Calculated properties

crystal & case & functional & remark & binding energy Eb of the germanium 3d5/2 level with respect to the vacuum level on a scale anchored to one measured peak [eV] & Ge 3d5/2 core-level shift with respect to the substrate line [eV] & initial-state component of the Ge 3d5/2 binding energy shift with respect to the substrate line [eV] & relaxation contribution to the Ge 3d5/2 chemical shift with respect to the substrate peak [eV] \\
\hline
bare Ge(111), with adatoms and rest atoms (2×2) & surface Ge atom (bonded to 4 Ge; 1.4 Å below the surface's top heavy atom; one of 9 alike) & r²SCAN ΔSCF on r²SCAN+rVV10 geometries & the real surface's full reconstruction is left out; a 3p hole stands in for the 3d one & 33.55 & -0.28 & -0.18 & -0.10 \\